{"compound": "4H-silicon carbide", "system": "B incorporated on the C sublattice neighboring F incorporated on the C sublattice, 4H polytype, charge +1, spin 1/2, on the quasi-cubic site of C and the quasi-cubic site of C, about C1 symmetry, nucleus: Si with 3 C at 1.89 to 1.90 Å and 1 B at 1.96 Å, 6.32 Å from the atom with the most spin", "method": "DD-PBE0 on HSE06 geometries", "remark": "this charge is never the stable one", "net spin on the atom (in its Voronoi cell) [electrons]": 0.013}
{"compound": "IGZO", "space_group": "#10", "system": "antisite Zn on the Ga sublattice, Ga and Zn ordered in rows, charge +1, spin 1, about Cs symmetry, nucleus: Ga with 5 O at 1.85 to 2.15 Å, 1.93 Å from the atom with the most spin, mean of 2 alike", "method": "HSE06 hybrid DFT", "net spin on the atom (in its Voronoi cell) [electrons]": -0.010, "net s spin on the atom (in its PAW sphere) [electrons]": -0.004, "net p spin on the atom (in its PAW sphere) [electrons]": -0.009, "net d spin on the atom (in its PAW sphere) [electrons]": -0.001}
{"compound": "silicon-I", "system": "interstitial Y atom, charge +2, spin 1/2, about C3v symmetry, nucleus: Si with 4 Si at 2.35 to 2.36 Å, 6.11 Å from the atom with the most spin, mean of 6 alike", "method": "HSE06 hybrid DFT", "net spin on the atom (in its Voronoi cell) [electrons]": 0.007, "net s spin on the atom (in its PAW sphere) [electrons]": 0.001, "net p spin on the atom (in its PAW sphere) [electrons]": 0.001}
{"compound": "monoclinic hafnia", "space_group": "#14", "system": "interstitial H atom neighboring an interstitial N atom, charge +1, spin 1/2, about C1 symmetry, nucleus: Hf with 7 O at 2.03 to 2.30 Å and 1 N at 2.86 Å, 2.86 Å from the atom with the most spin", "method": "r2SCAN on HSE06 geometries", "remark": "this charge is never the stable one", "net spin on the atom (in its Voronoi cell) [electrons]": 0.005}
{"compound": "rutile tin dioxide", "system": "N incorporated on the O sublattice neighboring an interstitial H atom, charge +1, spin 1/2, about Cs symmetry, nucleus: Sn with 5 O at 2.03 to 2.07 Å and 1 N at 2.13 Å, 2.13 Å from the atom with the most spin", "method": "PBEsol on HSE06 geometries", "remark": "a lower, rearranged state exists", "net spin on the atom (in its Voronoi cell) [electrons]": -0.004}
{"compound": "α-quartz SiO2", "space_group": "P3221", "system": "interstitial F, charge 0, spin 1/2, about C1 symmetry, nucleus: Si with 4 O at 1.60 to 1.68 Å, 1.68 Å from the atom with the most spin", "method": "HSE06 hybrid DFT", "net spin on the atom (in its Voronoi cell) [electrons]": -0.004, "net s spin on the atom (in its PAW sphere) [electrons]": -0.004, "net p spin on the atom (in its PAW sphere) [electrons]": -0.007, "net d spin on the atom (in its PAW sphere) [electrons]": 0.001}
{"compound": "zinc-blende GaAs", "space_group": "F-43m", "system": "vacancy of Ga next to interstitial H, charge 0, spin 1, about Cs symmetry, nucleus: As with 3 Ga at 2.44 to 2.47 Å, 3.68 Å from the atom with the most spin", "method": "PBEsol on HSE06 geometries", "remark": "the ground state is unsure; not a gapped ground state in this method", "net spin on the atom (in its Voronoi cell) [electrons]": 0.123}
{"compound": "HZO", "space_group": "#7", "system": "F incorporated on the O sublattice neighboring an interstitial H atom, polar orthorhombic phase, Hf and Zr in alternate (001) planes, charge +1, spin 1/2, on the O site with 1 Hf and 2 Zr at a mean 2.11 Å, about C1 symmetry, nucleus: Zr with 6 O at 2.10 to 2.40 Å and 1 F at 2.20 Å, with the most spin", "method": "HSE06 hybrid DFT", "remark": "this charge is never the stable one", "net spin on the atom (in its Voronoi cell) [electrons]": 0.460, "net s spin on the atom (in its PAW sphere) [electrons]": 0.040, "net p spin on the atom (in its PAW sphere) [electrons]": -0.001, "net d spin on the atom (in its PAW sphere) [electrons]": 0.349, "net f spin on the atom (in its PAW sphere) [electrons]": 0.001}
{"compound": "zinc-blende SiGe", "system": "B incorporated on the Ge sublattice neighboring an interstitial H atom, an ordered alloy, charge -1, spin 1/2, about C3v symmetry, nucleus: Si with 1 B at 2.05 Å and 3 Ge at 2.40 to 2.44 Å, 4.05 Å from the atom with the most spin, mean of 3 alike", "method": "PBEsol on HSE06 geometries", "remark": "this charge is never the stable one; probably depends on the cell's size", "net spin on the atom (in its Voronoi cell) [electrons]": 0.009}
{"compound": "beta-Si3N4", "space_group": "P63/m", "system": "Fe on Si's site, charge -2, spin 2, about Cs symmetry, nucleus: Fe with 4 N at 1.95 to 1.97 Å, part of the defect and with the most spin", "method": "DD-PBE0 on HSE06 geometries", "net spin on the atom (in its Voronoi cell) [electrons]": 3.575}
{"compound": "cubic gallium phosphide", "system": "P vacancy, charge -2, spin 1/2, about C2 symmetry, nucleus: P with 4 Ga at 2.35 to 2.56 Å, 2.56 Å from the atom with the most spin, mean of 2 alike", "method": "HSE06 hybrid DFT", "remark": "this charge is never the stable one", "net spin on the atom (in its Voronoi cell) [electrons]": 0.055, "net s spin on the atom (in its PAW sphere) [electrons]": 0.012, "net p spin on the atom (in its PAW sphere) [electrons]": 0.018, "net d spin on the atom (in its PAW sphere) [electrons]": 0.003}
{"compound": "HfSiO4", "space_group": "I41/amd", "system": "F on O's site, charge 0, spin 1/2, about Cs symmetry, nucleus: Hf with 8 O at 2.11 to 2.26 Å, 4.82 Å from the atom with the most spin", "method": "DD-PBE0 on HSE06 geometries", "remark": "this charge is never the stable one", "net spin on the atom (in its Voronoi cell) [electrons]": 0.011}